formula & case & theory & remark & VBM relative to wurtzite, aligned at the anions [eV] & E_CBM − E_CBM(wurtzite), aligned at the anions [eV] \\
\hline
layered hexagonal (held flat) ZnO with Ca on 33.3% of the cation sites & stress-free, one quasi-random Zn32Ca16O48 cell & HSE06 on r2SCAN+rVV10 geometries & not checked against measurements & 0.09 & 0.03 \\
rock salt-type Ga0.75Sc0.25N:In (16.7% of cations) & σ = 0, single SQS configuration, Ga28Sc12In8N48 & HSE06 on r2SCAN+rVV10 geometries & not checked against measurements & 0.52 & -0.12 \\
rock salt-type AlN:La (8.33% of cations) & σ = 0, single SQS configuration, Al44La4N48 & HSE06 on r2SCAN+rVV10 geometries & not checked against measurements & 0.26 & -0.34 \\
zinc blende AlN with La on 25% of the cation sites & stress-free, one quasi-random Al36La12N48 cell & HSE06 on r2SCAN+rVV10 geometries & not checked against measurements & -0.26 & 0.08 \\
rock salt-type GaN:Lu (4.17% of cations) & σ = 0, single SQS configuration, Ga46Lu2N48 & HSE06 on r2SCAN+rVV10 geometries & not checked against measurements & 0.28 & -1.19 \\
ZB GaN containing 8.33% zinc and 8.33% hafnium (cation basis) & σ = 0, single SQS configuration, Ga40Zn4Hf4N48 & HSE06 on r2SCAN+rVV10 geometries & not checked against measurements & 0.15 & -0.16 \\
rock salt Al0.67Sc0.33N with Mg on 2.08% of the cation sites and Ti on 2.08% of the cation sites & stress-free, one quasi-random Al30Sc16TiMgN48 cell & HSE06 on r2SCAN+rVV10 geometries & not checked against measurements & 1.08 & -0.96 \\
layered hexagonal ZnO doped with 8.33 cat% Be, held flat & σ = 0, single SQS configuration, Zn44Be4O48 & HSE06 on r2SCAN+rVV10 geometries & not checked against measurements & -0.07 & 0.03 \\
layered hexagonal GaN co-doped with 25 cat% Zn and 25 cat% Ti, held flat & σ = 0, single SQS configuration, Ga24Zn12Ti12N48 & HSE06 on r2SCAN+rVV10 geometries & not checked against measurements & 0.28 & -0.13 \\
ZB GaN containing 12.5% zinc and 12.5% titanium (cation basis) & σ = 0, single SQS configuration, Ga36Zn6Ti6N48 & HSE06 on r2SCAN+rVV10 geometries & not checked against measurements & -0.27 & 0.29 \\
rock salt AlN with Sc on 41.7% of the cation sites & stress-free, one quasi-random Al28Sc20N48 cell & HSE06 on r2SCAN+rVV10 geometries & not checked against measurements & 1.13 & -1.09 \\
layered hexagonal AlN co-doped with 4.17 cat% Mg and 4.17 cat% Si, held flat & σ = 0, single SQS configuration, Al44Mg2Si2N48 & HSE06 on r2SCAN+rVV10 geometries & not checked against measurements & 1.02 & 0.20 \\
sphalerite-structure AlN:Y (16.7 at.% of cations) & σ = 0, single SQS configuration, Al40Y8N48 & HSE06 on r2SCAN+rVV10 geometries & not checked against measurements & -0.05 & -0.67 \\
ZB AlN containing 6.25% zinc and 2.08% molybdenum (cation basis) & σ = 0, single SQS configuration, Al44Zn3MoN48 & HSE06 on r2SCAN+rVV10 geometries & not checked against measurements & 0.01 & 0.31 \\
rock salt AlN with Sc on 41.7% of the cation sites & stress-free, one quasi-random Al28Sc20N48 cell & HSE06 on r2SCAN+rVV10 geometries & not checked against measurements & 1.18 & -1.20 \\
h-BN-like GaN with 18.8% Zr and 6.25% compensating vacancies on the cation sublattice, constrained to be planar & σ = 0, single SQS configuration, Ga36Zr9N48 & HSE06 on r2SCAN+rVV10 geometries & not checked against measurements & -0.05 & -0.05 \\
rock salt Al0.83Sc0.17N with Y on 4.17% of the cation sites & stress-free, one quasi-random Al38Sc8Y2N48 cell & HSE06 on r2SCAN+rVV10 geometries & not checked against measurements & 1.22 & -0.73 \\
calcium-substituted zincblende Al0.75Sc0.25N with a cation-site dopant fraction of 18.8% balanced by vacancies at 6.25% of the nitrogen positions & σ = 0, single SQS configuration, Al27Sc12Ca9N45 & HSE06 on r2SCAN+rVV10 geometries & not checked against measurements & -0.25 & -0.49 \\
rock salt Al0.83Sc0.17N with Lu on 2.08% of the cation sites & stress-free, one quasi-random Al39Sc8LuN48 cell & HSE06 on r2SCAN+rVV10 geometries & not checked against measurements & 1.25 & -0.68 \\
rock salt-type GaN:Yb (16.7% of cations) & σ = 0, single SQS configuration, Ga40Yb8N48 & HSE06 on r2SCAN+rVV10 geometries & not checked against measurements; 4f levels left out & 0.49 & -0.23 \\
sphalerite-structure GaN:Sc (50 at.% of cations) & σ = 0, single SQS configuration, Ga24Sc24N48 & HSE06 on r2SCAN+rVV10 geometries & not checked against measurements & -0.18 & -0.25 \\
zinc blende AlN with In on 25% of the cation sites & stress-free, one quasi-random Al36In12N48 cell & HSE06 on r2SCAN+rVV10 geometries & not checked against measurements & -0.35 & -0.18 \\
B1-phase AlN with Sr occupying 4.17% and Sn occupying 4.17% of cation sites & σ = 0, single SQS configuration, Al44Sr2Sn2N48 & HSE06 on r2SCAN+rVV10 geometries & not checked against measurements & 0.35 & 0.67 \\
rock salt Al0.75Sc0.25N with Mg on 6.25% of the cation sites and compensating vacancies on 2.08% of the N sites & stress-free, one quasi-random Al33Sc12Mg3N47 cell & HSE06 on r2SCAN+rVV10 geometries & not checked against measurements & 0.78 & 0.24 \\